Relaxed structures from a DFT study of interstitial H inside the layer in free-standing monolayer 1T-HfSe2

They can include metastable forms and reference structures, such as a clean host or a free molecule. Learned potentials proposed many of the starting structures, and made any amorphous part.

A slab (HHf36Se72, net moment 1 μB), relaxed in HSE06:
109
Lattice="22.623 0 0 -11.3115 19.5921 0 0 0 19" pbc="T T F"
H 7.541 17.425 7.261
Se 5.651 1.084 8.546
Se 9.428 1.084 8.542
Se 0.004 4.359 8.546
Se 3.764 4.351 8.545
Se 7.54 4.352 8.529
Se 11.318 4.353 8.542
Se 15.08 4.361 8.543
Se 1.884 7.617 8.547
Se 5.653 7.622 8.538
Se 9.429 7.623 8.539
Se 13.199 7.619 8.549
Se 3.766 10.877 8.532
Se 11.317 10.878 8.538
Se -7.534 17.417 8.544
Se -3.772 17.416 8.549
Se -0.008 17.417 8.536
Se 1.873 1.082 8.565
Se 13.21 1.083 8.557
Se 16.98 1.1 8.583
Se 20.729 1.099 8.587
Se 18.854 4.369 8.564
Se -1.884 7.624 8.561
Se 16.967 7.625 8.562
Se -3.771 10.884 8.557
Se -0.006 10.879 8.554
Se 7.542 10.898 8.551
Se 15.087 10.88 8.56
Se -5.651 14.15 8.56
Se -1.893 14.149 8.555
Se 1.872 14.143 8.55
Se 13.211 14.144 8.559
Se 5.644 14.156 8.574
Se 9.442 14.155 8.576
Se 3.769 17.404 8.577
Se 11.316 17.404 8.582
Se 7.542 17.418 8.724
Hf 0.005 0.003 10.145
Hf 3.775 0.006 10.117
Hf 7.542 0.004 10.105
Hf 11.308 0.006 10.109
Hf 15.078 0.004 10.139
Hf -1.86 3.317 10.114
Hf 1.893 3.266 10.118
Hf 5.657 3.266 10.095
Hf 9.425 3.266 10.092
Hf 13.19 3.266 10.111
Hf 16.942 3.317 10.112
Hf -3.77 6.548 10.118
Hf 0.008 6.544 10.117
Hf 3.774 6.529 10.103
Hf 7.541 6.529 10.089
Hf 11.308 6.529 10.102
Hf 15.075 6.544 10.117
Hf -5.651 9.799 10.123
Hf -1.889 9.799 10.12
Hf 1.878 9.784 10.109
Hf 5.659 9.79 10.104
Hf 9.423 9.79 10.106
Hf 13.205 9.784 10.115
Hf 3.74 13.014 10.098
Hf 11.343 13.014 10.105
Hf -7.526 13.053 10.114
Hf -3.77 13.057 10.12
Hf -0.014 13.053 10.106
Hf 7.542 13.056 10.132
Hf -9.369 16.324 10.11
Hf -5.641 16.327 10.117
Hf -1.9 16.327 10.111
Hf 1.829 16.323 10.1
Hf 18.852 0.184 10.214
Hf 5.496 16.235 10.204
Hf 9.586 16.235 10.205
Se 7.54 15.265 11.642
Se 5.678 18.488 11.648
Se 0.001 2.187 11.681
Se 3.777 2.181 11.673
Se 7.543 2.182 11.655
Se 11.306 2.179 11.666
Se 15.08 2.187 11.676
Se 18.852 2.263 11.739
Se 1.892 5.446 11.668
Se 5.661 5.442 11.653
Se 9.422 5.441 11.651
Se 13.191 5.444 11.665
Se -1.881 5.461 11.682
Se 16.964 5.46 11.68
Se -3.769 8.712 11.685
Se 0.003 8.71 11.684
Se 3.773 8.705 11.66
Se 7.54 8.703 11.662
Se 11.309 8.703 11.662
Se 15.081 8.708 11.687
Se -5.653 11.973 11.683
Se -1.885 11.974 11.679
Se 1.874 11.964 11.669
Se 5.647 11.968 11.666
Se 9.433 11.967 11.67
Se 13.209 11.962 11.676
Se -7.525 15.232 11.678
Se -3.768 15.24 11.685
Se -0.014 15.232 11.671
Se 3.696 15.194 11.726
Se 11.384 15.195 11.732
Se -9.416 18.498 11.68
Se -5.65 18.507 11.668
Se -1.887 18.506 11.663
Se 1.876 18.497 11.671
Se 9.401 18.487 11.65

A slab (HHf36Se72, net moment 1 μB), relaxed in HSE06:
109
Lattice="22.623 0 0 -11.3115 19.5921 0 0 0 19" pbc="T T F"
H 7.57 18.645 7.732
Se 7.554 17.148 7.886
Se -5.641 14.147 8.049
Se 1.888 1.084 8.077
Se 5.665 1.089 8.07
Se 9.443 1.088 8.073
Se 13.217 1.083 8.084
Se 17.013 1.072 8.12
Se 20.715 1.074 8.117
Se 0.014 4.347 8.064
Se 3.778 4.349 8.076
Se 11.327 4.348 8.078
Se 15.09 4.345 8.067
Se 18.864 4.348 8.07
Se 7.553 4.352 8.075
Se -1.87 7.611 8.066
Se 1.9 7.609 8.07
Se 5.668 7.617 8.08
Se 9.436 7.616 8.078
Se 13.205 7.608 8.067
Se 16.975 7.61 8.064
Se -3.757 10.876 8.05
Se 0.015 10.875 8.058
Se 3.786 10.874 8.066
Se 7.551 10.887 8.08
Se 11.318 10.872 8.059
Se 15.092 10.874 8.051
Se -1.872 14.147 8.054
Se 1.897 14.144 8.066
Se 5.661 14.142 8.083
Se 9.441 14.143 8.079
Se 13.209 14.143 8.055
Se -7.527 17.42 8.052
Se -3.757 17.417 8.056
Se 0.012 17.42 8.061
Se 3.787 17.417 8.075
Se 11.317 17.416 8.069
Hf 0.021 0.002 9.643
Hf 3.786 0.002 9.629
Hf 7.553 0 9.625
Hf 11.319 0.001 9.636
Hf -1.849 3.306 9.628
Hf 1.896 3.262 9.641
Hf 5.667 3.266 9.631
Hf 9.436 3.266 9.633
Hf 13.207 3.261 9.646
Hf 16.953 3.308 9.629
Hf -3.759 6.532 9.621
Hf 0.017 6.539 9.632
Hf 3.781 6.528 9.636
Hf 7.551 6.53 9.635
Hf 11.321 6.528 9.635
Hf 15.086 6.541 9.63
Hf -5.641 9.791 9.612
Hf -1.875 9.79 9.617
Hf 1.893 9.788 9.627
Hf 5.666 9.79 9.64
Hf 9.436 9.79 9.637
Hf 13.211 9.789 9.619
Hf 3.766 13.034 9.625
Hf 11.339 13.034 9.613
Hf -7.522 13.051 9.603
Hf -3.758 13.051 9.607
Hf 0.005 13.05 9.614
Hf 7.552 13.057 9.644
Hf -9.386 16.325 9.604
Hf -5.637 16.32 9.609
Hf -1.88 16.32 9.616
Hf 1.87 16.325 9.616
Hf 15.085 0.001 9.651
Hf 5.583 16.282 9.676
Hf 9.526 16.281 9.674
Hf 18.864 0.155 9.792
Se 0.008 2.178 11.204
Se 3.782 2.17 11.191
Se 7.551 2.171 11.188
Se 11.321 2.172 11.196
Se 15.097 2.18 11.207
Se 1.893 5.441 11.191
Se 5.666 5.438 11.192
Se 9.438 5.439 11.193
Se 13.211 5.444 11.191
Se -1.877 5.451 11.192
Se 16.98 5.452 11.191
Se -3.761 8.709 11.18
Se 0.004 8.707 11.189
Se 3.776 8.707 11.194
Se 7.553 8.706 11.198
Se 11.33 8.709 11.189
Se 15.099 8.709 11.184
Se -5.643 11.972 11.166
Se -1.88 11.971 11.171
Se 1.884 11.968 11.185
Se 5.662 11.974 11.193
Se 9.448 11.975 11.188
Se 13.22 11.969 11.174
Se -7.524 15.232 11.169
Se -3.762 15.231 11.17
Se 0.003 15.232 11.179
Se 3.747 15.22 11.205
Se 11.363 15.217 11.197
Se 7.555 15.264 11.174
Se -9.409 18.491 11.183
Se -5.644 18.493 11.176
Se -1.878 18.494 11.18
Se 1.891 18.493 11.193
Se 5.683 18.482 11.182
Se 9.424 18.481 11.176
Se 18.864 2.237 11.268

A slab (HHf36Se72, net moment 1 μB), relaxed in rev-vdW-DF2:
109
Lattice="22.4991 0 0 -11.2495 19.4848 0 0 0 19" pbc="T T F"
Se 20.624 1.261 7.776
Se 7.345 17.231 7.776
Se 11.404 17.231 7.776
Se 1.852 1.07 7.879
Se 5.629 1.073 7.922
Se 9.374 1.071 7.941
Se 13.12 1.073 7.92
Se 16.898 1.07 7.877
Se 3.744 4.338 7.922
Se 7.499 4.33 7.923
Se 11.249 4.33 7.922
Se 15.006 4.339 7.921
Se 0.002 4.372 7.931
Se 18.748 4.373 7.93
Se 5.614 7.583 7.942
Se 9.374 7.577 7.923
Se 13.135 7.583 7.941
Se 7.489 10.826 7.92
Se 11.26 10.826 7.921
Se 5.589 14.05 7.928
Se 13.16 14.05 7.93
Se 9.375 14.1 7.878
Se -7.462 17.301 7.93
Se 3.712 17.3 7.928
Se -1.875 7.595 7.984
Se 1.868 7.592 7.967
Se 16.881 7.593 7.967
Se -3.744 10.828 8
Se -0.006 10.828 7.999
Se 3.733 10.822 7.966
Se 15.016 10.823 7.966
Se -5.61 14.064 7.983
Se -1.875 14.066 7.999
Se 1.859 14.063 7.982
Se -3.74 17.307 7.966
Se -0.011 17.307 7.965
H 9.374 18.402 8.739
Hf 9.374 16.435 9.34
Hf 7.671 19.385 9.34
Hf 11.077 19.385 9.341
Hf 7.485 0 9.52
Hf 11.264 0 9.519
Hf -1.874 3.247 9.52
Hf 1.84 3.203 9.469
Hf 5.606 3.237 9.483
Hf 9.375 3.244 9.496
Hf 13.143 3.238 9.481
Hf 16.91 3.203 9.468
Hf 0.004 6.487 9.547
Hf 3.742 6.482 9.521
Hf 7.496 6.497 9.497
Hf 11.253 6.497 9.496
Hf 15.007 6.482 9.52
Hf 18.745 6.487 9.546
Hf 5.632 9.755 9.519
Hf 9.375 9.764 9.481
Hf 13.117 9.755 9.52
Hf 3.759 12.99 9.543
Hf 7.519 13.041 9.468
Hf 11.229 13.042 9.468
Hf 14.99 12.99 9.545
Hf -9.374 16.238 9.52
Hf -5.629 16.245 9.546
Hf 1.878 16.245 9.543
Hf 5.623 16.238 9.519
Hf -7.555 19.477 9.469
Hf 3.804 19.477 9.467
Hf -1.875 9.739 9.578
Hf 1.88 9.74 9.565
Hf 16.869 9.739 9.566
Hf -3.753 12.991 9.577
Hf 0.003 12.991 9.576
Hf -1.875 16.243 9.564
Se -0.016 2.089 11.006
Se 18.764 2.088 11.005
Se 7.557 15.206 11.004
Se 11.191 15.206 11.005
Se -9.449 18.427 11.005
Se 5.698 18.427 11.004
Se 3.731 2.154 11.053
Se 7.491 2.176 11.075
Se 11.258 2.176 11.074
Se 15.018 2.154 11.051
Se -1.875 5.403 11.11
Se 1.881 5.377 11.086
Se 5.631 5.399 11.076
Se 9.375 5.413 11.071
Se 13.119 5.399 11.075
Se 16.868 5.376 11.085
Se 3.77 8.649 11.106
Se 14.979 8.648 11.107
Se -3.759 8.651 11.137
Se 0.009 8.651 11.137
Se 7.514 8.662 11.075
Se 11.235 8.662 11.075
Se -5.638 11.905 11.137
Se 1.888 11.905 11.136
Se 5.659 11.921 11.084
Se 9.374 11.93 11.051
Se 13.09 11.92 11.085
Se -7.507 15.159 11.109
Se -3.754 15.167 11.136
Se 0.004 15.168 11.135
Se 3.757 15.159 11.108
Se -5.653 18.426 11.085
Se -1.875 18.426 11.106
Se 1.903 18.425 11.083
Se -1.875 11.908 11.152
Se 9.374 18.403 11.224

A slab (HHf36Se72, charge -1), relaxed in rev-vdW-DF2:
109
Lattice="22.4991 0 0 -11.2495 19.4848 0 0 0 19" pbc="T T F"
Se 20.624 1.257 7.775
Se 7.349 17.232 7.775
Se 11.401 17.232 7.776
Se 1.85 1.068 7.875
Se 5.627 1.074 7.915
Se 9.374 1.072 7.934
Se 13.121 1.073 7.913
Se 16.9 1.068 7.873
Se 3.744 4.337 7.916
Se 7.499 4.33 7.918
Se 11.249 4.33 7.916
Se 15.006 4.337 7.913
Se 0.001 4.37 7.924
Se 18.749 4.37 7.923
Se 5.615 7.583 7.935
Se 9.374 7.578 7.917
Se 13.134 7.583 7.934
Se 7.491 10.827 7.915
Se 11.258 10.827 7.915
Se 5.591 14.051 7.923
Se 9.375 14.102 7.875
Se 13.158 14.052 7.924
Se -7.465 17.301 7.924
Se 3.715 17.3 7.922
Se -1.875 7.594 7.973
Se 1.87 7.592 7.957
Se 16.88 7.592 7.956
Se -3.745 10.828 7.988
Se -0.005 10.827 7.988
Se 3.735 10.822 7.957
Se 15.015 10.823 7.957
Se -5.611 14.064 7.973
Se -1.875 14.067 7.988
Se 1.861 14.064 7.972
Se -3.74 17.308 7.957
Se -0.01 17.308 7.956
H 9.375 18.402 8.743
Hf 9.374 16.434 9.342
Hf 7.673 19.384 9.342
Hf 11.077 19.385 9.342
Hf 7.485 0.001 9.511
Hf 11.264 0.001 9.51
Hf -1.874 3.249 9.516
Hf 1.841 3.203 9.462
Hf 5.606 3.237 9.476
Hf 9.375 3.244 9.489
Hf 13.143 3.237 9.473
Hf 16.91 3.203 9.46
Hf 0.006 6.488 9.534
Hf 3.742 6.482 9.512
Hf 7.496 6.497 9.49
Hf 11.253 6.497 9.489
Hf 15.007 6.481 9.51
Hf 18.744 6.487 9.533
Hf 5.633 9.755 9.511
Hf 9.375 9.764 9.475
Hf 13.117 9.755 9.51
Hf 3.759 12.989 9.533
Hf 7.52 13.041 9.462
Hf 11.23 13.042 9.463
Hf 14.991 12.989 9.534
Hf -9.373 16.237 9.516
Hf -5.628 16.245 9.535
Hf 1.878 16.246 9.533
Hf 5.622 16.237 9.516
Hf -7.554 19.476 9.463
Hf 3.804 19.477 9.46
Hf -1.875 9.738 9.563
Hf 1.88 9.74 9.554
Hf 16.869 9.739 9.554
Hf -3.752 12.991 9.563
Hf 0.003 12.991 9.563
Hf -1.875 16.243 9.553
Se -0.015 2.091 11
Se 18.764 2.091 10.999
Se 3.731 2.154 11.045
Se 15.018 2.154 11.042
Se 9.375 11.929 11.044
Se 7.556 15.205 10.999
Se 11.193 15.204 11
Se -9.446 18.426 11
Se 5.695 18.426 10.999
Se 7.491 2.176 11.067
Se 11.259 2.176 11.065
Se -1.875 5.406 11.099
Se 1.88 5.378 11.076
Se 5.63 5.4 11.067
Se 9.375 5.413 11.063
Se 13.12 5.399 11.065
Se 16.869 5.378 11.074
Se 3.769 8.649 11.095
Se 14.98 8.648 11.094
Se -3.758 8.651 11.124
Se 0.008 8.651 11.124
Se 7.513 8.662 11.066
Se 11.236 8.662 11.066
Se -5.636 11.905 11.124
Se -1.875 11.907 11.138
Se 1.886 11.905 11.123
Se 5.657 11.92 11.075
Se 13.092 11.92 11.075
Se -7.505 15.158 11.1
Se -3.753 15.166 11.124
Se 0.004 15.166 11.123
Se 3.755 15.158 11.099
Se -5.652 18.424 11.076
Se -1.874 18.425 11.095
Se 1.902 18.424 11.074
Se 9.374 18.403 11.225
